Calculations on BaAu3Si [P4/nmm] with r²SCAN yield a bulk modulus of 74 GPa.
With vdW-DF-C09, we obtain for Li2CaGe [Fm-3m] a bulk modulus of 42 GPa.
Calculations on FePtPd<sub>14</sub> [Amm2] with PET-OMat-S (machine-learned potential) yield a bulk modulus of 149 GPa.
Calculations on BaAu<sub>3</sub>Cu<sub>2</sub> [P6/mmm] with HSEsol (remark: doubtful: it relaxed to a cell whose proportions differ from the given one's by over 8%) yield a bulk modulus of 98 GPa.
Calculations on C<sub>2</sub>N<sub>2</sub>Te<sub>3</sub> [Pnma] with r2SCAN+D3(BJ) yield a bulk modulus of 12 GPa.
With PET-OMAD-S (machine-learned potential), we obtain for In<sub>3</sub>Al<sub>3</sub>As<sub>2</sub>Sb<sub>4</sub> [P3m1] (constrained to the Ga<sub>3</sub>Al<sub>3</sub>As<sub>2</sub>Sb<sub>4</sub> lattice) a bulk modulus of 77 GPa.
With SevenNet-0 (machine-learned potential), we obtain for HfCuGa [Pnma] a bulk modulus of 132 GPa.
Calculations on Ag<sub>12</sub>Ga<sub>3</sub>Au [Fmm2] with PET-MAD-S 1.6 (machine-learned potential) yield a bulk modulus of 85 GPa.